- bare Mo(110) substrate, ordered monolayer of the amine C10H6F17N (R-NH2 → RNH2*, R = 1H,1H,2H,2H-perfluorodecyl): rev-vdW-DF2 (remark: this kind of calculation missed its lab check) coverage Γ of lowest E per molecule (tested at 2.38, 2.86 and 3.58) 2.38 molecules/nm²
- bare Cu(111), ordered monolayer of the amine C10H6F17N (R-NH2 → RNH2*, R = 1H,1H,2H,2H-perfluorodecyl): r²SCAN+rVV10 on rev-vdW-DF2 geometries (remark: this kind of calculation missed its lab check) coverage Γ of lowest E per molecule (tested at 2.6, 3.04 and 3.64) 3.04 molecules/nm²
- bare Cu2O(111), ordered monolayer of the phosphonic acid C12H11O3P (R-PO(OH)2 → RPO3H* + H*, R = biphenyl-4-yl, H* on a surface anion): rev-vdW-DF2 (remark: this kind of calculation missed its lab check; a non-stoichiometric surface may be more stable; at one density or more, not every molecule is bonded to the surface; at one density or more, protons moved, so the layer isn't quite the equation's product; at one density or more, includes a rearrangement of the surface) surface coverage giving the lowest energy per molecule, out of 3.23 and 4.84 3.23 molecules/nm²
- bare monoclinic HfO2(001), ordered monolayer of the carboxylic acid C7H6O2 (R-COOH → RCOO* + H*, R = phenyl, H* on a surface anion): rev-vdW-DF2 (remark: this kind of calculation missed its lab check; at one density or more, includes a rearrangement of the surface) surface coverage giving the lowest energy per molecule, out of 2.53 and 3.79 2.53 molecules/nm²
- hydroxylated α-Al2O3(0001) slab with 15.3 bridging OH per nm² of surface, ordered monolayer of the aminosilane C16H21NSi (O-H* + R-SiMe2(NMe2) → O-SiMe2R* + HNMe2, R = biphenyl-4-yl): rev-vdW-DF2 (remark: this kind of calculation missed its lab check; at one density or more, includes a rearrangement of the surface) coverage Γ of lowest E per molecule (tested at 2.04, 2.56 and 3.41) 2.04 molecules/nm²